With rVV10, we obtain for GeScSbSe (No. 156) a V/N of 31 Å³ per atom.
With MACE-MPA-0 (machine-learned potential), we obtain for RuIrNi2Al4 (Pmm2) (remark: doubtful: the cell is unstable against strain in DFT) a bulk modulus of 193 GPa.